First-principles data

r2SCAN predicts that ScTiSi2 (Amm2) has an elastic tensor component C11 of 256 GPa, an elastic tensor component C12 of 93.9 GPa, an elastic tensor component C13 of 42.0 GPa, an elastic tensor component C22 of 195 GPa, an elastic tensor component C23 of 61.8 GPa and an elastic tensor component C33 of 291 GPa.

r²SCAN+rVV10 gives MnSb4Se7 (C2/m, #12) a modulus of rigidity of 19.5 GPa, a modulus of elasticity in tension of 48.8 GPa, a Poisson coefficient of 0.25, a mass per unit volume of 5.71 g/cm3, a bulk modulus B of 30.7 GPa and a universal anisotropy index A^U of 1.5.